Calculated properties

Formula; Method; Remark; Result
Si adatom on Ir(211); rev-vdW-DF2; -; shortest Si-Ir distance (adsorbate Si, surface Ir) 2.42 angstrom
adsorbed SiFI2 on the Si-terminated (011) facet of IrSi (axes chosen so that b < a < c); rev-vdW-DF2; some starts fell apart, so it may be short-lived; "shortest Si-Ir distance (adsorbate Si, surface Ir) 2.27 angstrom; shortest I-Si distance (adsorbate I, surface Si) 2.75 angstrom; F-Si bond length of the adsorbed species 1.61 angstrom; longest Si–I bond in the adsorbed species 2.67 angstrom"